First-principles data

At the r2SCAN level, P substituting for O (next to 4 La) in La2Ir2O7 (space group Fd-3m) (1 in 28) (remark: doubtful: a label or description may not fit the structure that was computed) shows a ⟨d⟩ from the doped site to its 4 NNs of 2.166 angstrom.
At the HSE06 level, substitutional In on the Pb site (site 2 of 2) in lead zirconium titanium oxide Pb2ZrTiO6 (space group R3m) (1 in 8) shows a substitutional energy of 1.12 eV.
At the rVV10 level, substitutional I on the Te site (site 1 of 4) in hafnium zirconium tantalum telluride HfZrTa2Te8 (space group P-3m1) (1 in 24) shows a density of states within about 0.4 eV of the Fermi energy of 0.511 states/eV per atom.
According to BEEF-vdW, the (100) surface of V5Ru2 (space group C2/m) (9.3 Å film) has a work function of 4.12 eV.
At the r²SCAN+D3(BJ) level, a neutral Ag-on-Pt antisite (next to 3 Ag and 9 Pt) in Pt3Ag (space group C2/m) (36-atom cell) shows a density of states within about 0.4 eV of the Fermi energy of 0.970 states/eV per atom.
At the PBEsol level, substitutional Er on the vanadium site in monazite-type LaVO4 (1 in 4) shows an a-axis length of 6.822 angstrom, a b of 7.146 angstrom, a unit-cell parameter c of 8.286 angstrom, a ⟨d⟩ from the doped site to its 4 NNs of 2.120 angstrom and a relative change in mean atomic volume of -0.435 %.
At the r2SCAN level, substitutional Cd on the In site (site 1 of 2) in thorium indium lead telluride ThIn2PbTe4 (space group P2/m) (1 in 8) shows a substitutional energy of 0.81 eV.
According to HSE06, the intermetallic PtPb2(1 0 0) surface (space group I4/mcm) (10.5 Å film) has a calculated VBM–CBM gap of 0.00 eV.
According to mBEEF, a neutral native S interstitial in In3GaS4Te2 (space group Cm) (30-atom cell) has a density of states within about 0.4 eV of the Fermi energy of 0.015 states/eV per atom.
According to PBEsol, intermetallic Ti3TaIn2 (space group P-3m1) (remark: without LO-TO splitting) has a highest phonon wavenumber at q = 0 (without LO–TO splitting) of 267 1/cm.
According to PBEsol, W2MoGe2Si4 (space group I4mm) (remark: without LO-TO splitting) has a highest phonon wavenumber at q = 0 (without LO–TO splitting) of 418 1/cm.
According to HSE06, substitutional As on the S site in Ag2HgSnS2Se2 (space group Fmm2) (12.5% As) has a calculated largest eigenvalue gap in the neighborhood of the Fermi level of 0.210 eV and a calculated energy of the lowest unoccupied state relative to the highest occupied state of 0.000 eV.
At the HSE06 level, Cu3VS3Se (space group R3m) shows a calculated largest eigenvalue gap in the neighborhood of the Fermi level of 1.912 eV and a calculated energy of the lowest unoccupied state relative to the highest occupied state of 1.912 eV.
At the PBEsol level, the (110) surface of TiV3 (space group Cmcm) (9.9 Å film) shows a surface energy per unit area of 2.40 J/m^2.
According to PBEsol, B6N5P (space group Pmm2) has a density of states within about 0.4 eV of the Fermi energy of 0.011 states/eV per atom.
According to HSE06, Se substituting for Te (site 1 of 3) in Cd2Hg2STe3 (space group Pmm2) (1 in 12) has a calculated largest eigenvalue gap in the neighborhood of the Fermi level of 0.588 eV and a calculated energy of the lowest unoccupied state relative to the highest occupied state of 0.588 eV.
According to SevenNet-0 (machine-learned potential), substitutional Cu on the Pt site (next to 2 Mo, 6 Ni and 4 Pt) in intermetallic MoPt6Ni5 (space group Cmmm) (1 in 18) has a substitutional energy of 0.19 eV.
At the PBEsol level, a neutral Cd vacancy defect (site 1 of 4) in Cd7S5Se2 (space group I-4m2) (28-atom cell, from the pure elements) (remark: doubtful) shows a ΔE_f of 3.77 eV.
At the r²SCAN+rVV10 level, intermetallic Mg3Y2Au2 (space group Cmmm) shows a heat of formation of -0.51 eV atom⁻¹.
According to r²SCAN+SOC, the barium gold germanide BaAuGe (space group P-6m2) (remark: doubtful: it includes the strain energy of another functional's geometry) has a heat of formation of -0.74 eV atom⁻¹.
According to PBEsol, Hf2ZrIrAu2Al3 (space group Amm2) has a bulk modulus K of 159 GPa.
At the r2SCAN level, substitutional Pb on the Ta site (site 1 of 2) in hafnium tantalum molybdenum carbide HfTa2MoC3 (space group R3m) (1 in 8) shows a density of states within about 0.4 eV of the Fermi energy of 0.226 states/eV per atom.
According to PBEsol, a neutral native Ca interstitial in intermetallic Ca3La2 (space group R-3m) (35-atom cell, Ca-rich) has a ΔE_f of 1.92 eV.
At the HSEsol level, intermetallic Fe4CoIr7 (space group Cmmm) (remark: not the ground state) shows a calculated VBM–CBM gap of 0.00 eV.